Calculated properties

HfSn3S2Se6 [P3m1], +0.8% biaxial strain in the (0001) plane
functional: PBE+D3(BJ)
remark: doubtful
hole conductivity effective mass (directional harmonic mean): 0.581 m₀

La2ScAlO6 [P4/mmm], at 6 GPa
functional: PBE
hole conductivity effective mass (directional harmonic mean): 0.756 m₀

In₃GaS₆ [R3], +3% biaxial strain in the (0001) plane
functional: r²SCAN
hole conductivity effective mass (directional harmonic mean): 0.756 m₀
E(ε) − E(0): 19.65 meV per atom
average in-plane normal stress (+ tensile, − compressive): 4.722 GPa

Ge₂Y₂Te₅ [P3̄m1]
functional: PBEsol
hole conductivity effective mass (directional harmonic mean): 0.516 m₀

Al3As2Sb [P3m1]
functional: PBEsol
hole conductivity effective mass (directional harmonic mean): 0.267 m₀

VPO₅ [C2/m], +4.5% shear strain between [010] and [100]
functional: PBEsol
hole conductivity effective mass (directional harmonic mean): 2.447 m₀
E(ε) − E(0): 0.782 meV per atom
shear stress σs: 0.470 GPa

Ti3GeO8 [Cmmm], +2.4% biaxial strain in the (010) plane
functional: GFN1-xTB (tight binding)
hole conductivity effective mass (directional harmonic mean): 0.988 m₀
E(ε) − E(0): 12.81 meV per atom
average in-plane normal stress (+ tensile, − compressive): 8.770 GPa

CsRbSCl6 [P42/mmc]
functional: WC
remark: doubtful
hole conductivity effective mass (directional harmonic mean): 2.039 m₀

Sr₂BiNbO₆ [Pmm2]
functional: rVV10
remark: doubtful
hole conductivity effective mass (directional harmonic mean): 1.212 m₀

In₈Se₇S [Cm]
functional: PBE+D3(BJ)
hole conductivity effective mass (directional harmonic mean): 0.119 m₀

WO₂Cl₂ [Pmc2₁], -1% uniaxial strain along [100]
functional: LDA
remark: doubtful
hole conductivity effective mass (directional harmonic mean): 1.723 m₀

Ge₂Sb₂S₅ [P3̄m1]
functional: PBE
hole conductivity effective mass (directional harmonic mean): 0.361 m₀

MgZn4O5 [C2/m], -1.5% biaxial strain in the (001) plane
functional: PBEsol
remark: doubtful
hole conductivity effective mass (directional harmonic mean): 0.856 m₀

Ge₄SSe₂Te [Pm], +1% biaxial strain in the (001) plane
functional: r²SCAN
hole conductivity effective mass (directional harmonic mean): 0.598 m₀

Pb₂P₂S₇ [C2], +0.5% uniaxial strain along [001]
functional: PBEsol
hole conductivity effective mass (directional harmonic mean): 1.177 m₀
E(ε) − E(0): 0.040 meV per atom
uniaxial stress (tension positive): 0.117 GPa

InAl₄Sb₅ [R3m]
functional: r2SCAN+rVV10
hole conductivity effective mass (directional harmonic mean): 0.202 m₀